Calculated properties

We ran rev-vdW-DF2//r2SCAN+rVV10 on the etch reaction MgCl2(s) + 2 NMe3(g) → MgCl2(NMe3)2(g) of bulk MgCl2 crystal (R-3m) (remark: only r2SCAN+rVV10 has a lab check's verdict) and found that its net reaction energy per atom removed is 0.00 eV.
We ran rev-vdW-DF2 on the band of the rock of CH3 bonded to Si (mixed with the wag of SiH2 bonded to C and Ge; the higher in wavenumber of 2 such; 2 modes per cell) at the reacting site after the step SiH3CH3(g) → SiH2CH3* + H* (at the two atoms of one dimer (bare Ge and bare Ge)) on otherwise hydrogen-saturated 2×1 silicon (001) surface (slab model with a cell area of 2.4 nm²) (remark: not checked against measurements; the product may have lower forms) and found that its integrated IR absorption intensity per cell, polarised along the surface normal is 91 km/mol.
When *Al(N(CH3)2)2I → *Al(N(CH3)2)2 + *I over θ-CuAl2(001) (Al-terminated) is calculated with r2SCAN+rVV10//rev-vdW-DF2 (remark: the same calculation in rev-vdW-DF2 missed its lab check), the E_a from the adsorbed reactant is 0.83 eV and the E_TS − E(gas-phase reactant) is -2.27 eV.
We ran transition-state theory on rev-vdW-DF2//r2SCAN+rVV10 on the reaction [C2H3O2]* + HfI4 → I* + [C2H3O2]HfI3* at a full inhibitor layer of acetic acid (bound by AcOH → C2H3O2* + ½ H2; 6.7 per nm²) on bare Cu(111) surface (10 Pa gas pressure, 1.48 nm² cell) (remark: not checked against measurements; a product has no bond to the surface, and might desorb; the top may be a constrained point on the way into the layer; with estimated vibrations) and found that its log10 k_r (reverse reaction, k_r in s⁻¹) at 250 °C is -2.0.
When C on O's site next to a vacancy of O in HfZrO4 (Pc) (polar orthorhombic phase, Hf and Zr in alternate (001) planes, charge +1, spin 1/2, on the O site with 2 Hf and 2 Zr at a mean 2.19 Å and the O site with 2 Hf and 2 Zr at a mean 2.19 Å, about C1 symmetry, nucleus: Hf with 5 O at 2.04 to 2.20 Å and 1 C at 2.19 Å, 2.19 Å from the atom with the most spin) is calculated with r2SCAN on HSE06 geometries (remark: this charge is never the stable one), the Voronoi spin population of the atom is 0.004 electrons.
We ran DFT (PBEsol) on Ce-substituted Pbca ZrO2 (antipolar orthorhombic), Ce/(all cations) = 6.25% (coherent with the (001) plane of the polar phase at +1% biaxial strain, in its own most stable orientation, one SQS supercell (Zr30Ce2O64)) (remark: not checked against measurements) and found that its computed energy band gap (counting any defect levels) is 2.2 eV.
We ran r2SCAN molecular dynamics on one impact of a neutral 15 eV Ar atom on fluorinated (-111) surface of monoclinic HfO2 with 18.3 fluorine atoms per square nanometer (incident along the normal, aimed at a point 0.1 Å from the highest atom, which is F, on a line that passes 0.08 Å from F 1.8 Å above the top and 0.69 Å from Hf at the top, slab at 0 K) (remark: the total energy wasn't well conserved; one trajectory, not a mean) and found that its max. recoil KE of any O slab atom is 0.40 eV, its max. recoil KE of any Hf slab atom is 3.27 eV and its max. recoil KE of any F slab atom is 7.19 eV.
When an excess nitrogen atom in a-W2N (over-barrier hopping only, averaged over simulation cells) is calculated with PBEsol + harmonic transition-state theory on rescaled r2SCAN geometries and vibrations (remark: not checked against measurements; the glass itself settled at a site, which makes this unsure; the glass itself settled at a saddle, which makes this unsure; leaves out a cell with no converged saddle; exchange with the host's own atoms wasn't searched, and may be easier; for H in metallic glasses such barriers are mostly above the measured ones; a learned potential made the glass; may be off by several orders of magnitude), the log₁₀[D(25 °C)/(m²/s)] is -50.3, the log₁₀[D(100 °C)/(m²/s)] is -41.5 and the log₁₀[D(400 °C)/(m²/s)] is -25.9.
When the reaction Mo(CO)6 → Mo(CO)5* + CO on 4H-SiC(0001) surface with each outermost Si atom capped by a single H (0.98 nm² periodic slab model) is calculated with r2SCAN+rVV10 (remark: not checked against measurements; on the hexagonally stacked one of this polytype's two terraces), the reaction energy before product desorption, relative to the separated reactants is 0.79 eV, the reaction energy from the separated reactants to the separated products is 0.94 eV and the desorption energy of the gaseous by-product is 0.15 eV.
When the P-N pair (P_N–N_i) in wurtzite gallium nitride (in the q = +1 charge state) is calculated with DFT (r2SCAN) (remark: such values missed their lab check, which had only other elements), the initial-state ΔBE(Ga 2p) vs. defect-free crystal (single atom at r = 1.1 Å from defect center) is 1.11 eV, the initial-state ΔBE(Ga 2p) vs. defect-free crystal (single atom at r = 2.9 Å from defect center) is 0.18 eV, the initial-state ΔBE(Ga 2p) vs. defect-free crystal (single atom at r = 3.0 Å from defect center) is 0.80 eV, the initial-state ΔBE(Ga 2p) vs. defect-free crystal (single atom at r = 3.2 Å from defect center) is 0.65 eV, the initial-state Ga 2p core-level binding energy shift relative to pristine bulk for an atom 3.3 Å from the defect center (3rd highest value among 3 inequivalent site types at that distance) is 0.30 eV and the initial-state Ga 2p core-level binding energy shift relative to the pristine crystal for an atom 3.3 Å from the defect center (2nd highest value among 3 inequivalent site types at that distance) is 0.37 eV.
When the reaction Mn(hfac)2* → Mn vacancy + Mn(hfac)2(g) at a top Mn atom (originally bonded to 5 Cl) on MnCl2(10-14) (1.58 nm² cell) is calculated with ωB97M-V//r2SCAN+rVV10 (remark: not checked against measurements), the etch product desorption energy is 2.33 eV.
We ran DFT (PBEsol) on Sn at the Σ13 (510)[001] symmetric tilt grain boundary in bcc Mo (1.32 solute atoms per nm²) (remark: the same calculation in r2SCAN missed its lab check) and found that its impurity segregation energy at its preferred segregation site, relative to its preferred site in bulk molybdenum (negative if bound) is -1.18 eV.
We ran LAK on r2SCAN geometries on an In atom (bonded to 6 O at 2.04 to 2.64 Å) in am-InGaZnO4 (quenched structure 6, no defects) (remark: such values missed their lab check, which had only other elements; a learned potential made the glass) and found that its indium-115 quadrupolar coupling C_Q is 156 MHz.
We ran hybrid DFT (HSE06) on V_O with 2 N substituted for 2 adjacent O near the amorphous SiO2/amorphous InGaZnO4 interface (model 2) (depth in a-InGaZnO4 = 0.5 Å, relative to interface 2) (remark: one site in one model; the defect moves or rebonds away from this site) and found that its net spin polarization N↑ − N↓ in charge state +2 is 0.00 Bohr magnetons.
We ran r2SCAN+rVV10 on a free-standing (-111) film of 5 cation layers cut from monoclinic (P21/c) ZrO2 (2×1 cell, bare) (remark: not checked against measurements; the k-mesh can miss a band edge) and found that its average ionization potential of the two surfaces is 6.85 eV, its mean electron affinity of the two faces is 2.92 eV and its computed energy band gap (counting any surface states) is 3.9 eV.
When V2CAs MAX phase (geometry optimized at the r²SCAN level) is calculated with LAK + Boltzmann transport with a constant relaxation time (remark: the same calculation in r2SCAN missed its lab check on Hall coefficients for a constant mean free path), the ordinary R_H (B ∥ a, B → 0, 295 K) is -1.92 ×10⁻¹⁰ m³/C, the initial slope dρ_H/dB of the ordinary Hall resistivity at 295 K for B ∥ c (negative if electron-like) is -2.22 ×10⁻¹⁰ m³/C and the ordinary ⟨R_H⟩ (295 K, B → 0, orientation average) is -2.02 ×10⁻¹⁰ m³/C.
We ran transition-state theory on rev-vdW-DF2//r2SCAN+rVV10 on the reaction Ru(EtCp)2 → C14H17Ru* + H* (by C-H scission, on the surface's metal atoms; Ru(EtCp)2 = bis(ethylcyclopentadienyl)ruthenium) at a full inhibitor layer of 1,3-dimethylimidazol-2-ylidene (bound by IMe → C5H7N2* + ½ H2; 3.4 per nm²), less one molecule per cell, on bare TiN(100) (1.78 nm² cell, gas at 10 Pa) (remark: not checked against measurements; a higher saddle may lie on the way; an unconfirmed saddle; other bonds change too; with estimated vibrations) and found that its log10 k_r (reverse reaction, k_r in s⁻¹) at 250 °C is 6.1.
We ran RPBE//rev-vdW-DF2 on acac ligand loss from Al(C2H5)2(acac)* to give Al(C2H5)2* and acac* on NiAl(110) with Al/Ni termination (acac: acetylacetonate) (remark: this method puts whole depositions too far uphill) and found that its reaction energy for separately adsorbed reactants and products is -0.50 eV.
We ran r2SCAN+rVV10 on HfCl4 adsorbed on a full inhibitor layer of hexanethiol (bound by HexSH → C6H13S* + ½ H2; 5.7 per nm²) on bare Ru(0001) surface (1.57 nm² periodic slab model) (remark: not checked against measurements) and found that its non-dissociative adsorption energy (negative if bound) is -0.29 eV.
We ran LAK on r2SCAN geometries on an O atom (bonded to 3 In and 1 Ga at 1.89 to 2.32 Å) in amorphous indium gallium zinc oxide with an atomic ratio of In:Ga:Zn = 3:1:2 (quenched structure 6, no defects) (remark: such values missed their lab check; a learned potential made the glass) and found that its ¹⁷O quadrupole coupling constant (C_Q) is 1.51 MHz.
We ran scalar-relativistic r2SCAN on the Ta + Pt system (two neutral atoms in free space) (energetically lowest electronic state obtained) and found that its highest occupied molecular orbital energy at a separation of 1 Å is -4.68 eV, its highest occupied molecular orbital energy at a separation of 1.1 Å is -4.84 eV, its highest occupied molecular orbital energy at a separation of 1.2 Å is -4.30 eV, its highest occupied molecular orbital energy at a separation of 1.3 Å is -4.01 eV, its highest occupied molecular orbital energy at a separation of 1.4 Å is -3.00 eV and its highest occupied molecular orbital energy at a separation of 1.5 Å is -3.79 eV.
We ran RPBE on a substitutional Ni dopant (Ni_W) in bcc tungsten (remark: the same calculation in PBEsol missed its lab check) and found that its defect relaxation volume is -3.7 Å3, its dE_f/dε for biaxial strain in the (110) plane, tension positive is 81 meV/% and its strain derivative of the defect formation energy under uniaxial tension along [100] is 31 meV/%.
When baddeleyite-type (P21/c) HfO2 with Ca substituting 3.12% of the cations, dopant-compensating vacancies on 1.56% of the O sites and additional uncompensated vacancies on 1.56% of the O sites (stress-free, Hf31CaO62 SQS supercell, one configuration) is calculated with r2SCAN+rVV10 (remark: not checked against measurements), the pseudocubic lattice parameter, shortest axis is 5.099 angstrom, the middle pseudocubic lattice parameter is 5.184 angstrom and the long-axis lattice parameter of the pseudocubic cell is 5.268 angstrom.
When the gas-phase dissociative electron attachment e⁻ + TiH(NHMe)3 → TiH(NHMe)2⁻ + NHMe is calculated with PBE0-D3(BJ)//ωB97X-D3(BJ) (remark: not checked against measurements), the minimum energy thermochemically required for the reaction at 0 K is 3.27 eV.